First-principles data

Crystal  Space group  Case  Method  Remark  Result
Na3HI2  #15  -  r²SCAN+rVV10  -  bulk modulus B 18 GPa
brownmillerite barium indate  -  -  r2SCAN meta-GGA  -  mass density 6.33 g/cc; E_hull (compound itself excluded from the hull) 1 meV/atom; crystal binding energy relative to isolated atoms 4.88 eV per atom
CoV3O9  #15  -  r2SCAN meta-GGA  -  magnetic moment per atom 0.00 μ_B/atom
LiMgZnBeScSe5  #7  -  r2SCAN meta-GGA  -  calculated band gap 1.77 eV
rock-salt magnesium sulphide(100) surface  #225  -  r²SCAN+rVV10  -  valence band maximum below the vacuum level 5.72 eV
Zr4MoC5  #87  -  r2SCAN meta-GGA  -  mass density 6.97 g/cc; E_hull (compound itself excluded from the hull) 66 meV/atom; crystal binding energy relative to isolated atoms 7.42 eV per atom; density of states at the Fermi level 0.34 per eV per atom
Li12Al13O26  #2  -  r2SCAN meta-GGA  -  shear modulus μ 101 GPa; Young's modulus 247 GPa
ZnIr2S4  C2/m  (001) surface, another cut  r2SCAN meta-GGA  may be polar  surface energy 0.64 J/m²
ScZrC  #166  -  r2SCAN meta-GGA  -  formation energy from the elements -0.65 eV per atom
Zn2Be3O5  #36  -  r²SCAN+rVV10  -  formation energy from the elements -2.44 eV per atom
Ni5Zn3Ga2(100) surface  #65  sites: 1  the study of adsorption in the RPA (on RPBE's orbitals and r²SCAN's structures)  -  RPA adsorption energy of CH3 0.68 eV
Hf24In7Ga8B24  P321  temperature: 1000  PET-MAD, by classical dynamics at 300 K  -  coefficient of linear thermal expansion (CLTE) at 300 K from MD simulations using a universal machine-learning potential 9.8 ×10⁻⁶ K⁻¹
Tl2ReTc3O16  P1  -  HSE06 hybrid DFT  -  calculated smallest valence-to-conduction band separation at the same k-point 1.92 eV; calculated energy gap including spin-orbit interaction 1.80 eV
ordered LiGa0.5Al0.5O2  #10  -  G0W0 from r²SCAN (with r²SCAN's spin-orbit coupling added)  -  calculated minimum direct band gap (G0W0+SOC) 8.19 eV; calculated difference between the direct and fundamental band gaps (G0W0+SOC) 0.11 eV
TaFeP  #62  -  r²SCAN+rVV10  -  formation energy from the elements -0.77 eV per atom
Y7TiGeW7O32  #1  -  r²SCAN+U  -  mass density 7.10 g/cc; E_hull (compound itself excluded from the hull) 97 meV/atom
cubic spinel zinc gallate(100) surface  -  -  r2SCAN meta-GGA  -  valence band maximum below the vacuum level 6.34 eV
NaBeP  #194  -  HSE06 hybrid DFT  -  calculated band gap 2.19 eV
CdSc2Te4  #227  Cu(i)  r²SCAN+rVV10  -  effective volume of one added copper atom 5.0 Å^3; difference in total cell magnetic moment (with minus without one interstitial Cu atom) 0.00 Bohr magnetons
TlLaSe2  #166  -  r²SCAN+rVV10  -  mass density 6.57 g/cc; E_hull (compound itself excluded from the hull) -4 meV/atom; crystal binding energy relative to isolated atoms 4.64 eV per atom
ScNbSi2O8  I-4m2  interstitial H  r²SCAN, against HSE06's band edges  -  donor transition level below the conduction band minimum 0.88 eV; depth of the defect's deepest level from the nearer band edge 0.88 eV; defect formation energy of the +1 hydrogen interstitial at the valence band edge with respect to gaseous H2 -1.92 eV
TiVC2(10-14) surface  #166  -  r2SCAN meta-GGA  -  work function φ 4.11 eV
Zr6AlN  #148  -  r2SCAN meta-GGA  -  magnetic moment per atom 0.00 μ_B/atom
TmPdAs  #62  H(i)  r2SCAN meta-GGA  4f moments left out  difference in total cell magnetic moment (with minus without one interstitial H atom) 0.00 Bohr magnetons
HfCu4Al8  #139  -  r2SCAN meta-GGA  -  mass density 5.76 g/cc; E_hull (compound itself excluded from the hull) 48 meV/atom; crystal binding energy relative to isolated atoms 4.15 eV per atom; density of states at the Fermi level 0.27 per eV per atom
Ca2Ti5O9  #25  -  r²SCAN+U  -  volume per atom 11.7 Å³ per atom
CsTh2Ni6Si6  #139  He(i)  r2SCAN meta-GGA  in a cell of 30 atoms  E_b of one added He atom -0.60 eV; effective volume of one added helium atom 8.9 Å^3
Sr3Al2N4  #52  -  r²SCAN+rVV10  -  formation energy from the elements -1.28 eV per atom
Pb2Ru2O7 pyrochlore  -  -  r2SCAN meta-GGA  -  first-stage gravimetric O2 release capacity 1.1 %
LaGaSb2  #20  -  r²SCAN+rVV10  -  volume per atom 27.5 Å³ per atom
Zn2Ta2NF11  #67  -  HSE06 hybrid DFT  -  magnetic moment per atom 0.00 μ_B/atom
dysprosium(III) oxide  #166  -  r2SCAN meta-GGA  4f moments left out  magnetic moment per atom 0.00 μ_B/atom